Formula & Space group & System & Functional & Root-mean-square displacement of H along one axis at 298 K by PBEsol [Å] \\
\hline
Ca2ReH6 & Fm-3m, #225 & element: H & PBEsol, harmonic & 0.178 \\